Computed values

compound & case & theory & remark & effective Hubbard correlation energy U of the defect at charge 0 [eV] \\
\hline
SiO2 on Si(001) (model 2) & Si dangling bond (backed by three Si, a centre of the Pb family) near the interface, 1.3 Å into the Si from interface 2 & HISS & one site in one model; the same calculation in HSE06 failed its lab check & 1.15 \\